First-principles data

We ran DFT (PBEsol) on orthorhombic IrGe$_{2}$ (space group No. 58) and found that its density of states within about 0.2 eV of the Fermi level is 0.420 states/eV per atom, its shear modulus (Hill average) is 70.69 GPa, its Young's modulus (Hill average) is 183.9 GPa, its Drude plasma energy (mean over directions) is 4.943 eV, its resistivity times mean free path, ρλ (mean over directions) is 13.20 10⁻¹⁶ Ω m² and its Poisson's ratio (Hill average) is 0.301. When tetragonal Al$_{2}$AgTi (space group No. 123) is calculated with MS2 (remark: doubtful: it includes the strain energy of another functional's geometry), the energy of formation is -0.3 eV per atom. We ran PET-OMat-S (machine-learned potential) on cubic CoRuZrSc (space group No. 216) (in the ScZrRuIr lattice) (remark: without LO-TO splitting) and found that its top optical phonon is 233 cm⁻¹. We ran WC on trigonal Al$_{3}$NP$_{2}$ (space group No. 156) (remark: doubtful: it includes the strain energy of another functional's geometry) and found that its energy of formation is -0.6 eV per atom. When rhombohedral YRb$_{3}$Cl$_{6}$ (space group No. 148) is calculated with HSE06 hybrid DFT, the elastic constant C33 is 17.36 GPa, the elastic constant C44 is 5.42 GPa, the Poisson's ratio (Hill average) is 0.325, the longitudinal speed of sound in a polycrystal is 2.863 km/s, the transverse speed of sound in a polycrystal is 1.459 km/s and the elastic Debye temperature is 147.0 K. We ran PBEsol+DMFT on orthorhombic NiRhLaCa (space group No. 38) and found that its largest lasting moment of a d shell in the paramagnet is 0.085 μB, its largest instantaneous moment of a d shell is 1.107 μB and its mass enhancement of the quasiparticles is 1.210. We ran HSE06 hybrid DFT on orthorhombic Hg$_{2}$Cd$_{3}$S$_{4}$Te (space group No. 44) (+1.5% equibiaxial strain in (100)) and found that its theoretical band gap is 0.5 eV. When In3GaN4 (space group P-43m) is calculated with PET-MAD-S 1.6+D3(BJ) (machine-learned potential), the energy of formation is -0.3 eV per atom. When Sc2InAl3N6 (space group P-3m1) (+0.8% biaxial strain in the (0001) plane) is calculated with GAM, the energy relative to the unstrained cell is 1.686 meV/atom and the mean in-plane stress, positive in tension is 3.787 GPa. When Mo2Sn3Ge (space group Fmm2) is calculated with PET-OMat-S (machine-learned potential), the shear modulus (Hill average) is 73.71 GPa, the Young's modulus (Hill average) is 183.3 GPa, the Poisson's ratio (Hill average) is 0.244, the longitudinal speed of sound in a polycrystal is 5.038 km/s, the transverse speed of sound in a polycrystal is 2.933 km/s and the elastic Debye temperature is 356.6 K. We ran DFT (PBEsol) on tetragonal Hf$_{2}$Si$_{2}$TeSe (space group No. 99) (remark: doubtful) and found that its resistivity at 300 K is 23 μΩ cm. When trigonal Be$_{5}$CdS$_{5}$Se (space group No. 156) is calculated with r2SCAN+D3(BJ) (remark: doubtful: it includes the strain energy of another functional's geometry), the energy of formation is -1.1 eV per atom. We ran evGW0@r2SCAN on triclinic SnCd$_{2}$GeBr$_{8}$ (space group No. 2) and found that its theoretical band gap is 3.7 eV. We ran rVV10 on orthorhombic Br$_{4}$I$_{3}$Cl (space group No. 44) and found that its mean electron mass is 1.01 electron masses. We ran PBEsol+DMFT on tetragonal TiTa$_{2}$Mg$_{2}$ (space group No. 139) and found that its largest lasting moment of a d shell in the paramagnet is 0.222 μB, its largest instantaneous moment of a d shell is 1.619 μB and its mass enhancement of the quasiparticles is 1.097. We ran DFT (PBEsol) on hexagonal Ir$_{3}$EuB$_{2}$ (space group No. 191) and found that its lowest optical phonon at the zone centre (negative if imaginary) is 94.62 cm⁻¹.